Simulation summary

optB88-vdW gives S substituting for Se in Bi2O2Se (I4/mmm) (1 in 5) (remark: doubtful: it includes the strain energy of another functional's geometry) a substitution energy of -0.16 eV.

PET-OMat-S (machine-learned potential) gives the (110) surface of ScAuAg (I4mm) (12.4 Å film) a surface energy of 1.02 J/m2.

rev-vdW-DF2 gives Si substituting for C (site 2 of 2) in TiNbC (R3m) (1 in 8) (remark: doubtful: it includes the strain energy of another functional's geometry) a substitution energy of 3.03 eV.

r²SCAN gives the Si$_\text{Al}$ defect (site 4 of 4) in Al4 As7 Ga4 Sb1 (Cm, #8) (1 in 8) (remark: doubtful) a substitution energy of 2.05 eV.

r²SCAN gives Pb substituting for Ta in L12 TaCo3 (Pm-3m) (1 in 8) a substitution energy of 3.34 eV.

LAK gives the (010) facet of barium azide (BaN$_6$) (P2$_1$/m, #11) (10.8 Å film) (remark: doubtful: it includes the strain energy of another functional's geometry) a surface energy of 0.40 J/m2.

HSE12 predicts that In1 Mg5 Zn2 (Fmmm, #69) has a density of states within about 0.4 eV of the Fermi level of 0.314 states/eV per atom.

PBEsol gives the (10-11) surface of Pd2Te3 (R-3c) (11.5 Å film) a surface energy of 0.55 J/m2.

LDA predicts that Cl6 Mo1 Na2 (P$\bar{3}$1m, #162) has a net moment of 0.22 μB/atom.

HSEsol gives the (100) facet of Ga3 Pt1 Sr1 (Cmcm, #63) (9.4 Å film) (remark: doubtful) a density of states within about 0.2 eV of the Fermi level of 0.344 states/eV per atom.

PBEsol gives the (101) facet of Ca1 Mn1 Sb2 (P4/nmm, #129) (11.9 Å film) (remark: not the ground state) a surface energy of 0.68 J/m2.

HSE12 gives Ga substituting for Nb in AlB2-type NbB2 (P6/mmm) (12.5% Ga) a density of states within about 0.4 eV of the Fermi level of 0.283 states/eV per atom.